Calculated properties

YCuS2 (P212121), electron transport; HSE06 + spin-orbit coupling; absolute Seebeck coefficient S(T = 300 K) at doping level N = 1e+18 cm⁻³ -426 μV/K; absolute Seebeck coefficient S(T = 300 K) at doping level N = 1e+19 cm⁻³ -234 μV/K; absolute Seebeck coefficient S(T = 300 K) at doping level N = 1e+20 cm⁻³ -84 μV/K; absolute Seebeck coefficient S(T = 300 K) at doping level N = 1e+21 cm⁻³ -49 μV/K